Calculated properties

According to r²SCAN-L, Cu<sub>4</sub>AgHf [F-43m, #216] has a density of electronic states g(E) within roughly 0.2 eV on either side of the Fermi level of 0.522 states/eV per atom. At the DFT-LDA level, Rh<sub>2</sub>IrSi<sub>2</sub> [C2/m, #12] shows a computed electronic band gap of 0.00 eV. At the r²SCAN level, Al6P5As [Pmm2] shows a formation energy from the elements of -0.73 eV atom⁻¹. At the HSE level, CsLiAg2Br4 [I222] shows a mass per unit volume of 4.089 g/cm^3, an avg. NN distance r<sub>NN</sub> of 2.670 angstrom, a unit cell dimension a of 7.137 angstrom, a b-axis length of 8.304 angstrom, a c-axis lattice parameter of 9.252 angstrom and an average distance between Ag and its 3 nearest neighbours of 2.703 angstrom. According to HSE, hcp cadmium metal [P6<sub>3</sub>/mmc, #194] has a computed electronic band gap of 0.00 eV. Experimentally, it has a band gap of 0 eV (a metal, no gap). At the r²SCAN+SOC level, Mo<sub>4</sub>V<sub>3</sub>Ta [Pmmm, #47] shows a formation energy from the elements of -0.12 eV atom⁻¹. According to MACE-MPA-0 (machine-learned potential), In<sub>3</sub>CuNi<sub>2</sub> [Cmmm, #65] has an arithmetic mean of the Voigt and Reuss shear moduli of 41.88 GPa, a VRH Young's modulus of 108.2 GPa, a Poisson's ratio (Voigt–Reuss–Hill average) of 0.292, a polycrystalline longitudinal sound velocity of 4.209 km s⁻¹, a speed of sound (shear waves, polycrystal) of 2.282 km s⁻¹ and a Debye temperature Θ<sub>D</sub> from the average sound velocity of 288.8 K. At the LDA (VWN) level, Sc<sub>4</sub>NS<sub>3</sub> [Cmmm, #65] shows a density of electronic states g(E) within roughly 0.2 eV on either side of the Fermi level of 0.380 states/eV per atom. According to r²SCAN, Al<sub>3</sub>Ga<sub>3</sub>InP<sub>7</sub> [R3m, #160] has a hole effective mass m<sub>h</sub>* harmonically averaged over directions of 0.375 m0. According to GGA-PBEsol, BaFr<sub>2</sub>Cl<sub>4</sub> [I4/mmm, #139] (remark: without LO-TO splitting) has a top zone-centre optical mode of 227 1/cm. According to r²SCAN, orthorhombic barium disilicide [Pnma, #62] (remark: doubtful) has an average electronic part of the relative permittivity of 10.32 and a zero-frequency electronic refractive index (directional average) of 3.213. According to rev-vdW-DF2, SiAsH [P3m1] (on the lattice of SiPH) has a computed electronic band gap of 1.43 eV. At the PET-OMAD-S (machine-learned potential) level, Ca2AgSn [Fm-3m] shows an average volume per atom of 25.5 A^3/atom. At the GGA-PBEsol level, CdBa<sub>2</sub>H<sub>6</sub> [P-3m1, #164] shows a bulk modulus B<sub>0</sub> of 45 GPa. At the r²SCAN level, Nb4AlSiC2 [P-6m2] shows an ab-plane electron-phonon resistivity at 300 K of 12.74 uOhm cm, a phonon-limited resistivity along the c axis at 300 K of 115.8 uOhm cm, a λ of 0.267 and an electronic MFP λ<sub>e</sub> (T = 300 K) of 11.76 nm. At the r²SCAN level, ordered YSb<sub>0.2</sub>As<sub>0.8</sub> [Immm, #71] (on the lattice of Sc5SbAs4) shows an avg. NN distance r<sub>NN</sub> of 2.748 angstrom and an average nearest-neighbor distance at the 6-coordinate Y site of 2.781 angstrom.